DFT results

At the r²SCAN+rVV10 level, Rb2Te2Se3 [C2/m, no. 12] shows an interband imaginary permittivity ε″ at 0.5 eV of 3.4, an interband imaginary permittivity ε″ at 0.75 eV of 9.9, an interband imaginary permittivity ε″ at 1 eV of 16, an interband imaginary permittivity ε″ at 1.25 eV of 15, an interband imaginary permittivity ε″ at 1.5 eV of 7.0 and an interband imaginary permittivity ε″ at 2 eV of 6.1.
At the HSE06 level, URhPO [P4/nmm, no. 129] shows a theoretical band gap of 0.00 eV.
According to r²SCAN+rVV10, C24H24N10O2Pd [P-1, no. 2] has a d_NN(O–H) of 0.98 angstrom, a d_NN(N–H) of 1.02 angstrom, a d_NN(C–H) of 1.08 angstrom, a d_NN(C–N) of 1.31 angstrom, a distance between nearest carbon atoms of 1.39 angstrom and a d_NN(Pd–N) of 1.98 angstrom.
According to HSE06, Cs2NbSCl5 [I4mm, no. 107] has a theoretical direct gap E_g^dir of 3.06 eV and a theoretical energy gap including spin-orbit interaction of 2.98 eV.
According to r²SCAN+rVV10, Fr2VTeSe2 [C2/m, no. 12] has an electron DOS effective mass of 4.3 m_e, an electron effective density of states (Nc) at room temperature of 2.3e+20 cm^-3, a CB1–CB2 separation within the CBM spin channel of 0.02 eV, a hole effective mass m_h* of 8.5 m_e, a hole DOS effective mass of 7.6 m_e and a N_V (300 K) of 5.2e+20 cm^-3.
According to r²SCAN, WFe2Zn [Fm-3m] has a reflectance trough wavelength of 480 nm and a reflectivity at the bottom of the spectral dip of 50 %.
According to r²SCAN, La2Cr3O12 [Fddd] has a V_zz(La) of 4.62 ×10²¹ V/m², an EFG asymmetry parameter η at the La site of 0.72, an absolute value of the nuclear quadrupole coupling constant of lanthanum of 23.0 MHz and a highest ν_NQR(La) of 4.66 MHz.
According to r²SCAN shifted to the HSE06 gap, Gd5Lu3O12 (gadolinium lutetium oxide) [I212121, no. 24] has a long-wavelength limit of the optical refractive index n_∞ of 1.95, an optical dielectric constant of 3.81, an index of refraction at 589 nm of 1.98, a birefringence in the long-wavelength limit of 0.002, a birefringence (λ = 589 nm) of 0.002 and an Abbe's number of 43.
At the r²SCAN+rVV10 level, HfS2I2 [C2/m, no. 12] shows an atomic volume of 31.0 Å³ per atom.
According to r²SCAN, the Ag-Au-Ga compound AgAu6Ga [Amm2, no. 38] has a bulk resistivity times mean free path along the axis where the product is largest of 14.8 ×10⁻¹⁶ Ω m².
According to r²SCAN, Ca6Al2Sb [Immm] has a lightness (L*) of 74, a color coordinate a* of -1, a CIELAB yellow-blue coordinate b* of -3 and a CIELAB chroma C* of 3.
At the r²SCAN level, erbium gallium garnet (Er3Ga5O12) shows a CBM effective mass of 0.34 m_e.
At the r²SCAN level, Y2NiPt [Pmc21] shows a density of states at the Fermi level of 0.67 per eV per atom.
According to r²SCAN, the W-Al compound WAl5 [R-3c, no. 167] has a formation energy of -0.17 eV per atom.
According to r²SCAN+rVV10, NaAB [Pbca, no. 61] has an energy above the convex hull of 36 meV per atom, an atomisation energy per atom of 3.41 eV per atom and a crystal density of 1.24 g/cc.
At the r²SCAN level, the Mg-Ag-Au compound MgAg2Au9 [P4/mmm, no. 123] shows a distance between nearest gold atoms of 2.88 angstrom, a d_NN(Mg–Au) of 2.88 angstrom and a d_NN(Ag–Au) of 2.90 angstrom.